{"compound": "IrV11", "space_group": "#12", "system": "neutral vanadium monovacancy (v(V)) (site 1 of 5), supercell of 24 atoms", "method": "SOGGA", "density of states within about 0.4 eV of the Fermi level [states/eV per atom]": 1.304}